Calculations on the ligand transfer F* + Al(C2H5)3 → C2H5* + AlF(C2H5)2, which hands C2H5 to a top Al atom (originally bonded to 2 O and 2 F) on fluorine-passivated α-Al$_2$O$_3$(0001) with 10.2 fluorine atoms per nm² (1.37 nm² slab cell) with HSE06-D3(BJ)//r²SCAN+rVV10 (remark: not checked against measurements; the starting site has a lower form) yield an adsorption energy before reaction (negative if bound) of -1.49 eV, a reaction energy (from the separated reactants to the separated products) of -0.56 eV, a reaction energy (from the separated reactants to the adsorbed products, before desorption) of -1.73 eV and a desorption energy of the gaseous product of 1.17 eV.

Calculations on Hf-doped layered hexagonal Al$_{0.75}$Sc$_{0.25}$N with charge-compensating cation vacancies (Hf on 6.25%, vacancies on 2.08% of cation sites), layers held flat (pinned to the wurtzite polymorph's (0001) surface mesh, biaxial in-plane strain of -2%, cation disorder from a single Al$_{32}$Sc$_{12}$Hf$_3$N$_{48}$ SQS) with r²SCAN+rVV10 yield an effective coordination number of N of 3.2 and a mean bond length of N of 1.863 Å.

Calculations on the band of the bend of OH bonded to Hf and Ru (mixed with the antisymmetric Ru-C stretch of CH bonded to two C and Ru; the lower in wavenumber of 2 such; one mode per cell) at the reacting site after the step O-H* + Ru(EtCp)(dmpd) → O-Ru(EtCp)* + Hdmpd (dmpd = 2,4-dimethylpentadienyl) on OH-covered monoclinic HfO$_2$(-111) (2.3 terminal OH nm⁻², 2.3 bridging OH nm⁻²) (1.3 nm² per periodic cell) with PBEsol (remark: such values missed their lab check in r2SCAN+rVV10; the product may have lower forms) yield a harmonic wavenumber of 384 cm-1.

Calculations on a surface O atom (bonded to 2 Ga, and to Hf of the adsorbate; 0.1 Å below the adsorbate-free surface's top heavy atom) beside the adsorbed product of the step Hf(NMe2)4 → Hf(NMe2)3* + NMe2* on bare β-Ga2O3(010) (coverage 0.73 per nm²) with HSE06 ΔSCF on r²SCAN+rVV10 geometries (remark: its lab check passed, but had no case like this; the surface is metastable, as it has a lower form; the product may have lower forms) yield a core-level O 1s binding energy (from the vacuum level of the adsorbate-free surface, calibrated to one measured line) of 536.82 eV and a core-level O 1s binding-energy shift (relative to the substrate's own line) of 0.53 eV.